Computed values

BaMgPtGe2(1 0 0) slab [No. 119], slab thickness = 4.4 Å by r2SCAN -> surface energy per unit area 0.7 J/m²
Cs2AgCl7(0 1 0) slab [No. 139], slab thickness = 11.3 Å by HSE06 -> surface energy per unit area 0.1 J/m²
SrCuAs [No. 109], La dopant on a Sr site (La_Sr), on 1 of 10 sublattice sites by r2SCAN -> a-axis lattice constant 4.270 Å, c 14.62 Å, mean distance between the dopant and its 12 nearest neighbours 3.222 Å, volumetric strain based on volume per atom -0.482 %
Ba6Ni2S7O [No. 5] by PBEsol -> max. atomic spin moment m_s 1.120 Bohr magnetons
RuB2(1 0 0) slab [No. 59], slab thickness = 4.3 Å by r2SCAN -> surface energy per unit area 2.8 J/m²
YFBr2 [No. 71], two-dimensional crystal, layer count 2 by HSEsol -> calculated band gap 4.9 eV
TiMo2Si5Ge [No. 5] by LDA -> DOS within ~0.4 eV of E_F 0.372 states/eV per atom
TeP2O6ClF [No. 143] by r2SCAN+rVV10 (remark: doubtful: the cell and its end members may not have kept one structure) -> mixing energy relative to TeP2O6F2 and TeP2O6Cl2 in the P-3 structure 1.749 meV/atom